First-principles data

Within PBE, barium iron titanium oxide (BaFe2TiO6) (space group R3) (remark: doubtful: it includes the strain energy of another functional's geometry) is found to have a formation energy of -2.07 eV per atom.
Within vdW-DF-cx, Al4PN2Sb (space group P3m1) (remark: doubtful: it includes the strain energy of another functional's geometry) is found to have a formation energy of -0.60 eV per atom.
Ag3Bi2PS6 (space group P-3m1) was studied in PBE+D3(BJ) (remark: doubtful: it includes the strain energy of another functional's geometry), where its formation energy equals -0.21 eV per atom.
CdZn3Se2Te2 (space group P-4m2) was studied in MACE-MPA-0 (machine-learned potential), where its formation energy equals -0.57 eV per atom.
GaAl2N2Sb (space group P21) was studied in WC (remark: doubtful: it includes the strain energy of another functional's geometry), where its formation energy equals -0.64 eV per atom.
copper manganese lead sulfide (Cu2MnPbS4) (space group I-42m) was studied in PBE (remark: doubtful: it includes the strain energy of another functional's geometry), where its formation energy equals -0.35 eV per atom.
Hf4S7Se (space group P3m1) was studied in LDA (remark: doubtful: it includes the strain energy of another functional's geometry), where its formation energy equals -1.73 eV per atom.
Within PBE, ZrGe5N8 (space group R-3m) is found to have a formation energy of -0.20 eV per atom.